LaGaO2S (P4mm, No. 99) was studied in MGGAC, where its mean electron mass equals 0.27 m_e. Within r²SCAN, KTlGeCl5Br (Imm2) (on the lattice of RbTlGeCl5Br) is found to have a mean electronic relative permittivity of 3.306 and a long-wavelength refractive index (mean over directions) of 1.818. antiperovskite Ca3SnO (Pm-3m) (+2.25% biaxial strain in the (110) plane, other dimensions held) was studied in LDA, where its energy relative to the unstrained cell equals 9.958 meV/atom and its mean in-plane stress, positive in tension equals 3.229 GPa. RbNa2H3 (Immm, No. 71) was studied in r²SCAN, where its static permittivity equals 8.3. hexagonal CrSi2 (-3% biaxial strain in the (0001) plane) was studied in PBEsol+DMFT, where its largest lasting moment of a d shell in the paramagnet equals 0.000 μB and its largest instantaneous moment of a d shell equals 1.779 μB. LaNiSb (F-43m, No. 216) was studied in LDA, where its mean electron mass equals 0.51 m_e. Within r²SCAN, BeHgS2 (Pmc2_1, No. 26) (remark: without LO-TO splitting) is found to have a top optical phonon of 569 cm-1. Within r²SCAN, CuSiBiS (R3m, No. 160) is found to have a density of 5.959 g/cm³, a mean distance to the nearest neighbour of 2.325 Å, a lattice constant a of 4.031 Å, a lattice constant c of 19.76 Å and a mean distance from the Bi site to its 4 nearest neighbours of 2.693 Å. ScTiCu (P4/nmm, No. 129) was studied in GGA-PBEsol, where its bulk modulus equals 99 GPa. Sc2PdSi2 (P4/mbm, No. 127) was studied in r²SCAN, where its phonon-limited resistivity at 300 K equals 47.1 μΩ cm. Within rev-vdW-DF2, InGaSSe (P3m1, No. 156) is found to have a calculated smallest direct gap of 0.361 eV. Within GGA-PBEsol, ZnMnF6 (R-3, No. 148) is found to have a largest spin moment on one atom of 2.489 μB. Rb2SeCl4I2 (I4/mmm) was studied in r²SCAN, where its volume equals 33.5 Å³/atom. Ba2MgAl7 (P-4m2, No. 115) was studied in GGA-PBEsol, where its lowest optical phonon at the zone centre (negative if imaginary) equals 67.85 cm⁻¹, its resistivity from phonons at 300 K (in the basal plane) equals 18.71 μΩ cm, its resistivity from phonons at 300 K (along c) equals 85.89 μΩ cm, its electron-phonon coupling constant λ equals 0.258 and its electrons' mean free path at 300 K equals 12.69 nm. Ti2GeSi3 (Cm) was studied in r²SCAN, where its mean distance from the Ti site to its 10 nearest neighbours equals 2.709 Å. CuV2O4 (Fd-3m, No. 227) was studied in GGA-PBEsol (remark: not the ground state), where its calculated band gap equals 0.00 eV.